evGW0@r2SCAN gives Sr6HfO8 (#225) a calculated band gap of 5.57 eV.